Simulation summary

A surface As atom (bonded to 3 Ga, and to Al of the adsorbate; 0.2 Å below the adsorbate-free surface's top heavy atom) beside intact adsorbed AlMe2Cl on clean (110)-oriented GaAs surface (coverage = 0.74/nm2) was studied in PBEsol ΔSCF on r2SCAN+rVV10 geometries (remark: its lab check passed, but had no case like this; its calibration, in a metal, may not carry over), where its As 3d5/2 core-level binding energy (CLBE, from the surface's pre-adsorption vacuum level, aligned to one measured peak) equals 45.92 eV.